DFT results

AlN(0001) (0.75 ML OH and 0.25 ML H2O filling the Al top sites) + 1.0 HCl adsorbed per nm², 1.00 nm² surface cell by r²SCAN+rVV10 (remark: a rebuilt layer, which a real surface needn't reach; from a provisional projection; the polar slab has an unscreened field; the starting surface has a lower form) → mean H-N ICOHP for added H bonded to 1 N -9.53 eV, avg. H-N bond order from ICOBI, added H on 1 N 0.86